DFT results

1. wurtzite AlN, V_N–Hf_Al complex, charge 0, spin 1, about Cs symmetry, nucleus: N with 4 Al at 1.87 to 1.91 Å, 3.57 Å from the atom with the most spin, mean of 2 alike: HSE06 p-projected spin magnetization within the atom's PAW sphere 0.032 electrons
2. monoclinic Ga₂O₃, Li_Ga–Hf_Ga complex, charge 0, spin 1/2, on the Ga site with 6 O at a mean 2.00 Å and the Ga site with 6 O at a mean 2.00 Å, about C1 symmetry, nucleus: O with 2 Ga at 1.80 to 1.81 Å and 1 Li at 1.98 Å, 2.91 Å from the atom with the most spin: HSE06 p-projected spin magnetization within the atom's PAW sphere 0.029 electrons
3. cubic BN, Cu on B's site, charge -1, spin 1/2, about Cs symmetry, nucleus: N with 3 B at 1.49 to 1.51 Å and 1 Cu at 1.81 Å, 1.81 Å from the atom with the most spin: HSE06 p-projected spin magnetization within the atom's PAW sphere 0.067 electrons
4. monoclinic HfO₂, Oᵢ–Sn_Hf complex, charge -1, spin 1/2, about C1 symmetry, nucleus: O with 1 O at 2.04 Å and 3 Hf at 2.08 to 2.20 Å, 2.04 Å from the atom with the most spin: HSE06 (remark: this charge is never the stable one) p-projected spin magnetization within the atom's PAW sphere 0.329 electrons
5. cubic Y2O3 in Ia-3, Ge on Y's site next to interstitial H, charge +1, spin 1/2, on the Y site with 6 O at a mean 2.28 Å, about C1 symmetry, nucleus: O with 3 Y at 2.23 to 2.25 Å, 2.59 Å from the atom with the most spin: HSE06 (remark: this charge is never the stable one) p-projected spin magnetization within the atom's PAW sphere 0.062 electrons
6. rutile GeO₂ in No. 136, Os_Ge center, charge +1, spin 3/2, about D2h symmetry, nucleus: O with 3 Ge at 1.88 to 1.91 Å, 3.45 Å from the atom with the most spin, mean of 4 alike: HSE06 (remark: the ground state is unsure) p-projected spin magnetization within the atom's PAW sphere 0.009 electrons
7. rutile TiO₂ in No. 136, F_O–Al_Ti complex, charge +1, spin 1/2, about C1 symmetry, nucleus: Ti with 6 O at 1.86 to 2.16 Å, 2.16 Å from the atom with the most spin: HSE06 p-projected spin magnetization within the atom's PAW sphere -0.003 electrons, d-orbital spin population in the atom's PAW sphere -0.017 electrons
8. antiferrodistortive TiSrO₃, Ni_Ti center, charge -1, spin 1/2, about C1 symmetry, nucleus: O with 1 Ni at 1.90 Å, 1 Ti at 1.99 Å and 4 Sr at 2.65 to 2.77 Å, 1.9 Å from the atom with the most spin: HSE06 (remark: some of the distortion may be the host's own) p-projected spin magnetization within the atom's PAW sphere -0.029 electrons
9. monoclinic ZrO₂ in No. 14, Cl_O–C_O complex, charge 0, spin 1/2, on the O site with 4 Zr at a mean 2.21 Å and the O site with 3 Zr at a mean 2.09 Å, about C1 symmetry, nucleus: O with 4 Zr at 2.14 to 2.36 Å, 2.76 Å from the atom with the most spin: HSE06 (remark: this charge is never the stable one) p-projected spin magnetization within the atom's PAW sphere 0.011 electrons
10. wurtzite GaN in P63mc, Al on Ga's site next to Cd on Ga's site, charge 0, spin 1/2, about Cs symmetry, nucleus: N with 3 Ga at 1.94 to 1.95 Å and 1 Cd at 2.26 Å, with the most spin: HSE06 p-projected spin magnetization within the atom's PAW sphere 0.388 electrons
11. ZrSiO4 in I41/amd, vacancy of O next to interstitial H, charge 0, spin 1/2, about Cs symmetry, nucleus: O with 1 Si at 1.63 Å and 2 Zr at 2.09 to 2.27 Å, 5.83 Å from the atom with the most spin: HSE06 (remark: this charge is never the stable one) p-projected spin magnetization within the atom's PAW sphere 0.001 electrons
12. tetragonal rutile SnO₂, Pd_Sn center, charge -1, spin 1/2, about C2h symmetry, nucleus: O with 1 Pd at 2.04 Å and 2 Sn at 2.05 Å, 2.04 Å from the atom with the most spin, mean of 2 alike: HSE06 p-projected spin magnetization within the atom's PAW sphere 0.013 electrons
13. sapphire (Al₂O₃), Y_Al–La_Al complex, charge -1, spin 1/2, about C1 symmetry, nucleus: O with 3 Al at 1.80 to 2.00 Å and 1 La at 2.43 Å, 3.09 Å from the atom with the most spin: HSE06 p-projected spin magnetization within the atom's PAW sphere 0.014 electrons
14. hafnon (HfSiO₄), Fe_Hf center, charge +1, spin 7/2, about C1 symmetry, nucleus: O with 1 Si at 1.61 Å and 1 Hf at 2.20 Å, 2.43 Å from the atom with the most spin: HSE06 p-projected spin magnetization within the atom's PAW sphere 0.321 electrons
15. bixbyite In₂O₃, Te_O center, charge +1, spin 1/2, about C1 symmetry, nucleus: O with 4 In at 2.17 to 2.26 Å, 3.51 Å from the atom with the most spin: HSE06 (remark: this charge is never the stable one) p-projected spin magnetization within the atom's PAW sphere 0.027 electrons
16. C in Fd-3m, O on C's site next to O on C's site, charge +1, spin 1/2, about Cs symmetry, nucleus: O with 2 C at 1.40 Å, part of the defect, 2.03 Å from the atom with the most spin: HSE06 p-projected spin magnetization within the atom's PAW sphere 0.068 electrons
17. β-Si3N4 in P63/m, Ge on Si's site next to Si on N's site, charge +2, spin 1/2, on the N site with 3 Si at a mean 1.74 Å, about Cs symmetry, nucleus: N with 3 Si at 1.72 to 1.79 Å, 2.5 Å from the atom with the most spin, mean of 2 alike: HSE06 p-projected spin magnetization within the atom's PAW sphere 0.022 electrons